Computed values

r2SCAN with independent particles and HSE06's gap, at 800 nm gives YIrSeS2 [Pnma] (gap: HSE06, wavelength: 800, thickness: 500) a real part of the refractive index at 800 nm (provided the direct gap exceeds the photon energy) of 3.63 and a double refraction at 800 nm (if that is longer than the direct-gap wavelength) of 0.502.